[r2SCAN + T-matrix and Boltzmann transport] beta-Si3N4 [P63/m], substitutional As impurity at the Si site, +1 charge state, 1 × 10²⁰ defects per cm³, excluding scattering by free carriers, isotropic average (remark: this method missed its lab check on dopants that give free carriers; the defect's scattering is probably a little low; this method makes the pure crystal's conductivity far too high): κL (300 K, defect IFC perturbation only) = 190 W/(m K)